Simulation summary

Formula & Space group & System & Method & Result \\
\hline
Sr$_2$Au$_2$Al$_3$ & C2/m & 197Au Mössbauer spectroscopy & r²SCAN & gold quadrupole splitting Δ -1.51 mm/s; V$_{zz}$ at the Au nucleus -13.1 ×10²¹ V/m²; (V$_{xx}$ − V$_{yy}$)/V$_{zz}$ at the Au site 0.76 \\
NbNiAu & P-6m2 & 197Au Mössbauer spectroscopy & r²SCAN & gold quadrupole splitting Δ 1.60 mm/s; V$_{zz}$ at the Au nucleus 15.1 ×10²¹ V/m²; (V$_{xx}$ − V$_{yy}$)/V$_{zz}$ at the Au site 0.00 \\
LaIrBN & P4/nmm & 193Ir Mössbauer spectrum & r²SCAN & iridium quadrupole splitting Δ 8.48 mm/s; V$_{zz}$ at the Ir nucleus 55.0 ×10²¹ V/m²; (V$_{xx}$ − V$_{yy}$)/V$_{zz}$ at the Ir site 0.00 \\
Au$_3$In & P6$_3$/mmc & 197Au Mössbauer spectroscopy & r²SCAN & gold quadrupole splitting Δ 0.50 mm/s; V$_{zz}$ at the Au nucleus 4.43 ×10²¹ V/m²; (V$_{xx}$ − V$_{yy}$)/V$_{zz}$ at the Au site 0.61 \\